DFT results

With r2SCAN+rVV10, we obtain for a free-standing (01-11) film of 6 cation layers cut from hexagonal (P-3m1) La2O3 (orientation referred to a 3.9 Å × 3.9 Å × 6.1 Å cell, 2×1 periodic cell, after adsorption of 3 H2O per 55 Å² on each face) (remark: not checked against measurements) a ⟨M–O⟩ bond length of 3-coordinated surface O atoms of 2.33 angstrom, a mean net Bader charge of surface O coordinated to 3 metal atoms of -1.35 e, a ⟨M–O⟩ bond length of 4-coordinated surface O atoms of 2.39 angstrom, a mean net Bader charge of surface O coordinated to 4 metal atoms of -1.36 e, a ⟨M–O⟩ bond length of 5-coordinated surface O atoms of 2.59 angstrom and a mean net Bader charge of surface O coordinated to 5 metal atoms of -1.39 e. With r2SCAN+rVV10, we obtain for a freestanding (101)-oriented nonpolar Pbcn ZrO2 thin film with a thickness of 8 cation layers (indexed with a = 5.0 Å, b = 5.6 Å, c = 5.2 Å, no adsorbates) (remark: not checked against measurements; the Pbcn crystal isn't quite a minimum; the film left that phase as it relaxed, and what it became depends on the search) a ⟨M–O⟩ bond length of 3-coordinated surface O atoms of 2.18 angstrom and a mean net Bader charge of surface O coordinated to 3 metal atoms of -1.32 e. Calculations on a free-standing (001) film of 2 cation layers cut from polar orthorhombic (Pca21) HfO2 (polar axis c, with 2 H2O taken up on each face and 1 × (H⁺ taken off on the positive face and H⁺ added on the negative face) per 26 Å² cell) with r2SCAN+rVV10 (remark: not checked against measurements) yield an average bond length of 3-fold coordinated O at the negative polar surface of 2.10 angstrom, an average Bader charge of 3-fold cation-coordinated oxygen at the negatively polarized surface of -1.32 e, a mean bond length ⟨d⟩ between OH and its 1 cation neighbour on the face with negative bound charge of 2.09 angstrom, a mean Bader charge on OH bonded to 1 cation at the negative polar face of -0.70 e, an average cation–OH bond length for 2-fold coordinated OH on the negative polar surface of 2.16 angstrom and an avg. Bader partial charge of OH (bound to 2 cations, negative polar surface) of -0.67 e. Calculations on an unsupported 4-cation-layer slab model of the rutile (P42/mnm) SnO2 (110) surface (both faces substituted, each with 2 × (NH instead of O) per 43 Å², 2×1 cell) with r2SCAN+rVV10 (remark: not checked against measurements) yield a ⟨M–O⟩ bond length of 3-coordinated surface O atoms of 2.09 angstrom and a mean net Bader charge of surface O coordinated to 3 metal atoms of -1.29 e. Calculations on a T-phase (P42/nmc) Hf0.5Zr0.5O2 (101) film with 5 layers of metal ions and vacuum on both sides (3.6 x 3.6 x 5.2 Å reference cell for hkl, interleaved Hf and Zr planes, top and bottom surfaces each with 1 H2O adsorbed per 45 Å² cell) with r2SCAN+rVV10 (remark: not checked against measurements; sensitive to the arrangement of H) yield a mean cation–O bond length for 3-coordinate O on the lower-vacuum-level side of 2.16 angstrom, a Bader charge averaged over O sites bound to 3 cations on the face of lower vacuum level of -1.33 e, a mean cation–O bond length for 4-coordinate O on the lower-vacuum-level side of 2.19 angstrom, a Bader charge averaged over O sites bound to 4 cations on the face of lower vacuum level of -1.34 e, an avg. bond length of OH bound to 1 cation (lower-E_vac face) of 2.01 angstrom and an atoms-in-molecules (AIM) charge averaged over OH species bonded to 1 cation on the face with the lower-lying vacuum level of -0.65 e. With r2SCAN+rVV10, we obtain for a free-standing (11-20) film of 6 cation layers cut from α (corundum, R-3c) Al2O3 (indexed on a 4.8 × 4.8 × 13.0 Å cell, with 1 × (O added as a peroxide) on each face per 36 Å² cell) (remark: not checked against measurements) a ⟨M–O⟩ bond length of 3-coordinated surface O atoms of 1.85 angstrom, a mean net Bader charge of surface O coordinated to 3 metal atoms of -1.64 e, a ⟨M–O⟩ bond length of 4-coordinated surface O atoms of 1.96 angstrom, a mean net Bader charge of surface O coordinated to 4 metal atoms of -1.68 e, a mean bond length of peroxide O bound to 1 cation (at the surface) of 1.85 Å and a mean Bader charge of peroxide O bound to 1 cation (at the surface) of -0.73 e. With r2SCAN+rVV10, we obtain for a free-standing (0001) film of 6 cation layers cut from α (corundum, R-3c) Ga2O3 (indexed on a 5.0 × 5.0 × 13.4 Å cell, with 1 H2O taken up on each face per 22 Å² cell) (remark: not checked against measurements) a ⟨M–O⟩ bond length of 3-coordinated surface O atoms of 1.89 angstrom, a mean net Bader charge of surface O coordinated to 3 metal atoms of -1.30 e, a mean d(M–OH) for surface OH bonded to 1 cation of 1.79 angstrom, an average q_Bader of surface OH bound to 1 cation of -0.64 e, an avg. M–OH bond length (surface OH, bound to 3 cations) of 2.05 angstrom and an average Bader charge on surface OH groups coordinated to 3 metal atoms of -0.65 e. Calculations on an unsupported 6-cation-layer slab model of the rutile (P42/mnm) TiO2 (100) surface ((2×2) surface cell of 54 Å², 3 HF adsorbed per side) with r2SCAN+rVV10 (remark: not checked against measurements) yield a ⟨M–O⟩ bond length of 3-coordinated surface O atoms of 1.97 angstrom, a mean net Bader charge of surface O coordinated to 3 metal atoms of -1.18 e, an avg. M–OH bond length (surface OH, bound to 2 cations) of 1.98 angstrom, an average Bader charge on surface OH groups coordinated to 2 metal atoms of -0.59 e, a mean d(M–H2O) for surface H2O bonded to 1 cation of 2.13 angstrom and an average q_Bader of surface H2O bound to 1 cation of 0.07 e.